{"formula": "bilayer of H-WSTe (S-W-Te from the bottom) on H-WSTe (Te-W-S from the bottom) sliding from AbA BaB to AbA CbC stacking", "case": "sites lettered from the bottom, anions in capitals", "xc": "LDA", "remark": "not checked against measurements; the LDA lacks long-range dispersion", "interlayer binding energy (in AbA CbC stacking) [meV/Å²]": 12.54}
{"formula": "bilayer of HfSSe (Se-Hf-S from the bottom) on HfSSe (S-Hf-Se from the bottom) sliding from AbC AbC to AbC BcA stacking", "case": "sites lettered from the bottom, anions in capitals", "xc": "optB86b-vdW", "remark": "not checked against measurements; sensitive to the choice of valence shells", "interlayer binding energy for AbC AbC stacking [meV Å⁻²]": 22.63, "sliding barrier out of AbC AbC stacking [meV per unit cell]": 31.61, "area-normalized sliding barrier from AbC AbC stacking [meV Å⁻²]": 2.711, "sliding energy barrier from AbC BcA stacking [meV per unit cell]": 3.83, "maximum lateral shear stress between the layers, starting from AbC AbC stacking [MPa]": 518}
{"formula": "PtSSe (S-Pt-Se from the bottom) on PtS2 bilayer as its top layer slides from the AbC AbC into the AbC BcA stacking", "case": "sites lettered from the bottom, anions in capitals, strained to a common lattice", "xc": "r2SCAN+rVV10", "remark": "not checked against measurements", "interlayer binding energy for AbC AbC stacking [meV Å⁻²]": 21.19, "sliding barrier out of AbC AbC stacking [meV per unit cell]": 41.92, "area-normalized sliding barrier from AbC AbC stacking [meV Å⁻²]": 3.810, "sliding energy barrier from AbC BcA stacking [meV per unit cell]": 11.16, "maximum lateral shear stress between the layers, starting from AbC AbC stacking [MPa]": 913}
{"formula": "SnSSe (S-Sn-Se from the bottom) on PtSe2 bilayer as its top layer slides from the AbC AbC into the AbC BcA stacking", "case": "sites lettered from the bottom, anions in capitals, strained to a common lattice", "xc": "r2SCAN+rVV10", "remark": "not checked against measurements", "interlayer binding energy (in AbC BcA stacking) [meV/Å²]": 17.65, "sliding energy barrier from AbC BcA stacking [meV per unit cell]": 21.86, "sliding barrier per area (out of AbC BcA stacking) [meV/Å²]": 1.833, "sliding barrier out of AbC AbC stacking [meV per unit cell]": 20.59, "peak interlayer shear stress (out of AbC BcA stacking) [MPa]": 414}